DFT results

Ta4Mo (I4/m, no. 87) was studied in r2SCAN, where its bulk modulus equals 213 GPa.

Ni2Mn3O8 (Pmn21, no. 31) was studied in r²SCAN+U, where its energy of formation equals -1.7 eV per atom.

La2(CN2)3 (C2/m, no. 12) was studied in Boltzmann equation in r²SCAN, where its share of the lattice thermal conductivity that is tunnelling between modes at 300 K by the Boltzmann equation in r2SCAN equals 4.64 %, its ratio of the best direction's lattice thermal conductivity to the worst's at 300 K by the Boltzmann equation in r2SCAN equals 2.23, its lattice thermal conductivity in r2SCAN at 300 K in the worst direction equals 3.36 W/(m K), its mean width of the phonons, as a share of their frequency, at 300 K by the Boltzmann equation in r2SCAN equals 2.68 % and its mean lattice thermal conductivity at 300 K by the Boltzmann equation in r2SCAN equals 5.08 W/(m K).

SrThN2 (R-3m) was studied in r²SCANh, where its volume equals 18 Å³ per atom.

Within r2SCAN, Co2Ni3 (I4/mmm) is found to have an energy of formation of 0.0 eV per atom.

Ho2O2(CN2) (P-3m1, no. 164) was studied in HSE06 (remark: 4f levels left out), where its calculated band gap equals 5.2 eV.

Within r2SCAN, Sr3ZnO4 (R-3c) is found to have a bulk modulus of 92 GPa.

Within r2SCAN, CdBeSe2 (Pna21, no. 33) is found to have a calculated least direct gap of 2.38 eV.